{"compound": "ordered BaZr0.5Hf0.5O3", "space_group": "Fm-3m, no. 225", "method": "GGA-PBEsol", "crystal density [g/cm³]": 7.337, "⟨d_NN⟩ [Å]": 2.253, "length of lattice vector a [Å]": 8.338, "avg. NN distance at the Hf site (6 neighbors) [Å]": 2.078}
{"compound": "CrTa2C2", "space_group": "R-3m, no. 166", "method": "DFT-LDA", "total density of states (TDOS) at E_F [states/eV per atom]": 0.613, "spin polarization near the Fermi level [%]": 63.81, "largest on-site spin moment [μ_B]": 1.332}
{"compound": "LuYO3", "space_group": "P-3m1, no. 164", "system": "in the LaLuO3 lattice", "method": "GGA-PBEsol", "⟨d_NN⟩ [Å]": 2.307, "avg. NN distance at the Y site (7 neighbors) [Å]": 2.420}
{"compound": "CoCaO2", "space_group": "P4/mmm, no. 123", "system": "ε_[100] = +2%, uniaxial", "method": "GGA-PBE", "electronic DOS in a window of about ±0.2 eV centered on the Fermi energy [states/eV per atom]": 0.759, "average Fermi velocity [10⁵ m/s]": 2.723, "spin polarization near the Fermi level [%]": -74.79, "largest on-site spin moment [μ_B]": 1.761, "strain energy E_s [meV per atom]": 2.340, "uniaxial stress (+ tensile, − compressive) [GPa]": 2.781}
{"compound": "ordered BaSe0.5S0.5", "space_group": "P4/mmm, no. 123", "system": "(001) in-plane biaxial strain of +1.2%", "method": "GGA-PBEsol", "lowest optical-branch frequency at the BZ center (negative for an imaginary mode) [cm⁻¹]": 56.09}
{"compound": "Nb5S4", "space_group": "I4/m, no. 87", "method": "GFN1-xTB (tight binding)", "volume per atom [Å3/atom]": 17}
{"compound": "ScInO3", "space_group": "R3c", "method": "GGA-PBEsol", "incompressibility [GPa]": 175}
{"compound": "PtSc5Sb3", "space_group": "P63/mcm, no. 193", "system": "(0001) in-plane biaxial strain of +1.5%", "method": "GGA-PBE", "length of lattice vector a [Å]": 8.852, "cell parameter along the c axis [Å]": 5.903, "crystal density [g/cm³]": 6.510, "⟨d_NN⟩ [Å]": 2.894, "shortest Sc–X distance (X in the first shell) [Å]": 2.751, "first-shell Sc bond distance (max.) [Å]": 3.159}